{"compound": "CoZn3", "space_group": "I4/mmm", "method": "DFT-r2SCAN", "volume [Å3/atom]": 12.7}
{"compound": "Fe7Ni5", "space_group": "P4/mmm", "method": "DFT-r2SCAN", "bulk elastic modulus [GPa]": 188}
{"compound": "Nb8Ni2PdSb4", "space_group": "I-42m", "system": "interstitial Cl", "method": "DFT-r2SCAN", "remark": "with the framework broken", "binding energy Eb of one inserted Cl atom [eV]": -1.45}
{"compound": "BiPtSe", "space_group": "P213", "system": "(110) surface plane", "method": "DFT-r2SCAN", "WF [eV]": 4.91}
{"compound": "TiCoGe", "space_group": "P-62m", "method": "DFT-r2SCAN", "net spin moment [μB per atom]": 0.00}
{"compound": "ZrTe5", "space_group": "Cmcm", "system": "(010) surface plane", "method": "r2SCAN+rVV10", "WF [eV]": 4.43}
{"compound": "TiSi", "space_group": "Cmcm", "method": "DFT-r2SCAN", "volume [Å3/atom]": 14.8}
{"compound": "LaAu4Cd2", "space_group": "I4/mmm", "method": "DFT-r2SCAN", "volume [Å3/atom]": 20.8}
{"compound": "FeIr", "space_group": "P-6m2", "method": "DFT-r2SCAN", "enthalpy of formation [eV atom⁻¹]": -0.09}
{"compound": "Ga9As8N", "space_group": "P1", "system": "(1-11) surface plane", "method": "DFT-r2SCAN", "remark": "may be polar", "E_surf [J m⁻²]": 0.85}
{"compound": "GeTe2", "space_group": "I-42d", "system": "neutral germanium vacancy defect, under germanium-rich conditions", "method": "r2SCAN+rVV10", "ΔEf [eV]": 1.12}
{"compound": "Ta5GeB2", "space_group": "I4/mcm", "method": "DFT-r2SCAN", "theoretical density [g cm⁻³]": 14.64, "energy above the convex hull of competing phases [meV/atom]": -45, "cohesive energy [eV atom⁻¹]": 7.66, "electronic DOS g(EF) [per eV per atom]": 0.30}
{"compound": "ordered AgGaSe0.5S1.5", "space_group": "C2", "system": "vanadium at the gallium position", "method": "the study of a defect (r2SCAN, along one configuration coordinate)", "full width at half-maximum (FWHM) of the defect-related PL band at 300 K [eV]": 0.26, "defect Huang-Rhys factor S": 5.6}
{"compound": "Rb2HgSe2", "space_group": "Pbam", "method": "DFT-HSE06", "calculated minimum direct band gap [eV]": 2.71}
{"compound": "Sc2(CN2)3", "space_group": "R-3c", "method": "the study of doping limits (r2SCAN, against HSE06's band edges)", "n-type pinning energy below the CBM [eV]": 0.68, "p-type pinning level E_pin − E_VBM [eV]": 1.84}
{"compound": "AlGeTe3", "space_group": "P-31m", "system": "(0001) surface plane", "method": "DFT-r2SCAN", "ionization potential [eV]": 5.58}
{"compound": "Ca5Nb4O15", "space_group": "P-3c1", "method": "DFT-r2SCAN", "volume [Å3/atom]": 12.4}
{"compound": "zinc-blende Ge0.5Si0.5", "method": "DFT-r2SCAN", "net spin moment [μB per atom]": 0.00}
{"compound": "Zn5Al4", "space_group": "I4/mmm", "method": "DFT-r2SCAN", "bulk elastic modulus [GPa]": 91}
{"compound": "Ta11RuSi24", "space_group": "C2", "system": "(110) surface plane", "method": "DFT-r2SCAN", "E_surf [J m⁻²]": 2.08}
{"compound": "Te5O4F22", "space_group": "I41/a", "method": "r2SCAN+rVV10", "theoretical density [g cm⁻³]": 4.27, "energy above the convex hull of competing phases [meV/atom]": 8, "cohesive energy [eV atom⁻¹]": 3.41}
{"compound": "Bi24NbSb7S48", "space_group": "P1", "method": "r2SCAN+rVV10", "theoretical density [g cm⁻³]": 6.05, "cohesive energy [eV atom⁻¹]": 3.34}
{"compound": "CsLu3Cu2Te6", "space_group": "C2/m", "method": "r2SCAN+rVV10", "net spin moment [μB per atom]": 0.00}
{"compound": "Ca4Al6O13", "space_group": "I-43m", "system": "(321) surface plane", "method": "DFT-r2SCAN", "remark": "may be polar", "E_surf [J m⁻²]": 1.50}